DFT results

bare TiN(100), Mo(CO)6 adsorbed on a full inhibitor layer of butanoic acid (bound by nPrCOOH → C4H7O2* + ½ H2; 5.6 per nm²), less one molecule per cell,, 1.78 nm² cell, gas at 10 Pa / transition-state theory on r²SCAN+rVV10 (remark: not checked against measurements; with estimated vibrations) / log10(equilibrium coverage) of the molecularly adsorbed species at 250 °C, as a fraction of sites and with reactions neglected -9.6
pristine Ru(10-10), MoCl5 adsorbed on a full inhibitor layer of aniline (bound by aniline → C6H6N* + ½ H2; 3.3 per nm²), less one molecule per cell,, 0.92 nm² periodic slab, gas held at 10 Pa / transition-state theory on optB88-vdW//r²SCAN+rVV10 (remark: not checked against measurements; its electronic state is in doubt; r2SCAN+rVV10's magnetism here may be an artefact; with estimated vibrations) / log10(equilibrium coverage) of the molecularly adsorbed species at 400 °C, as a fraction of sites and with reactions neglected 0.0
pristine W(110), MoCl5 adsorbed on a full inhibitor layer of (dimethylamino)dimethyl(3,3,3-trifluoropropyl)silane (bound by SiMe2(C2H4CF3)(NMe2) → SiC6H13NF3* + CH3*; 1.3 per nm²), 1.48 nm² periodic slab, gas held at 10 Pa / transition-state theory on optB88-vdW//r²SCAN+rVV10 (remark: not checked against measurements; the inhibitors move aside, over an unknown barrier; with estimated vibrations) / log10(equilibrium coverage) of the molecularly adsorbed species at 400 °C, as a fraction of sites and with reactions neglected 0.0
amorphous HfO2 with 6.7 OH per nm², HfCl4 adsorbed on a full inhibitor layer of pivalic acid (bound by tBuCOOH + OH* → C5H9O2* + H2O; 3.3 per nm²), less one molecule per cell,, 1.19 nm² cell, gas at 10 Pa / transition-state theory on ωB97M-V//r²SCAN+rVV10 (remark: not checked against measurements; one patch of a glass that a learned potential made; with estimated vibrations) / log10(equilibrium coverage) of the molecularly adsorbed species at 250 °C, as a fraction of sites and with reactions neglected 0.0
amorphous SiO2 surface with an OH density of 4.1 nm⁻², HfCl4 adsorbed on a full inhibitor layer of (tert-butyl)(dimethylamino)dimethylsilane (bound by SiMe2(tBu)(NMe2) + H* → SiC6H15* + C2H7N; 2.1 per nm²), less one molecule per cell,, 1.45 nm² periodic slab, gas held at 10 Pa / transition-state theory on HSE06-D3(BJ)//r²SCAN+rVV10 (remark: not checked against measurements; one patch of a glass that a learned potential made; the slab has a lower form; with estimated vibrations) / log10(equilibrium coverage) of the molecularly adsorbed species at 250 °C, as a fraction of sites and with reactions neglected -1.9
wurtzite CoO(0001) with 5.7 bridging OH per nm² (a model of cobalt's native oxide), MoO2Cl2 adsorbed on a full inhibitor layer of acetylacetone (enol) (bound by Hacac + OH* → C5H7O2* + H2O; 2.8 per nm²), less one molecule per cell,, 1.40 nm² cell, gas at 10 Pa / transition-state theory on rev-vdW-DF2//r²SCAN+rVV10 (remark: not checked against measurements; this method nearly closes the oxide's gap; with estimated vibrations) / log10(equilibrium coverage) of the molecularly adsorbed species at 400 °C, as a fraction of sites and with reactions neglected 0.0
β-Si3N4(0001) with 6.0 OH and 6.0 NH per nm², carrying the product of O-H* + Mo(C6H6)2 → O-Mo(C6H6)(C6H6·H)*, H2 adsorbed, 1.50 nm² cell, gas at 10 Pa / transition-state theory on optB88-vdW//r²SCAN+rVV10 (remark: not checked against measurements; the slab has a lower form) / log10(equilibrium coverage) of the molecularly adsorbed species at 250 °C, as a fraction of sites and with reactions neglected -7.4
pristine Cu(111), tricarbonyl(1,3-cyclohexadiene)ruthenium adsorbed on a full inhibitor layer of 3-hexyne (bound by hexyne → C6H9* + ½ H2; 2.7 per nm²), 1.48 nm² periodic slab, gas held at 10 Pa / transition-state theory on rev-vdW-DF2//r²SCAN+rVV10 (remark: not checked against measurements; with estimated vibrations) / log10(equilibrium coverage) of the molecularly adsorbed species at 250 °C, as a fraction of sites and with reactions neglected -11.2
amorphous Al2O3 surface with an OH density of 7.2 nm⁻², MoCl5 adsorbed on a full inhibitor layer of pinacolborane (bound by HBpin + H* → BC6H12O2* + H2; 2.7 per nm²), less one molecule per cell,, 1.11 nm² periodic slab, gas held at 10 Pa / transition-state theory on HSE06-D3(BJ)//r²SCAN+rVV10 (remark: not checked against measurements; one patch of a glass that a learned potential made; the slab has a lower form; with estimated vibrations) / log10(equilibrium coverage) of the molecularly adsorbed species at 400 °C, as a fraction of sites and with reactions neglected -4.3